Calculated properties

Calculations on ordered Sb2S0.5Te2.5 [Cm] with SevenNet-0+D3(BJ) (machine-learned potential) yield a lowest zone-centre optic mode frequency (negative when imaginary) of 22.90 1/cm. Calculations on Ir8Rh2Co [C2/m] with MACE-MPA-0 (machine-learned potential) yield a lowest zone-centre optic mode frequency (negative when imaginary) of 108.0 1/cm. With GGA-PBEsol, we obtain for Nb5In2 [C2/m] a lowest zone-centre optic mode frequency (negative when imaginary) of 92.53 1/cm. With MACE-MPA-0 (machine-learned potential), we obtain for CaIr2SiGe [P4/nmm] a lowest zone-centre optic mode frequency (negative when imaginary) of 49.80 1/cm. With GGA-PBEsol, we obtain for Pt2Pd3Zn2 [C2/m] a lowest zone-centre optic mode frequency (negative when imaginary) of 83.13 1/cm. With vdW-DF-cx, we obtain for Sn2HgBi2 [P4/mbm] a lowest zone-centre optic mode frequency (negative when imaginary) of -33.70 1/cm. With PET-MAD-S 1.6 (machine-learned potential), we obtain for Mg4PtSi2 [R-3m] a lowest zone-centre optic mode frequency (negative when imaginary) of 86.78 1/cm. With rVV10, we obtain for Cu2SnCl6 [R-3] a lowest zone-centre optic mode frequency (negative when imaginary) of 56.53 1/cm.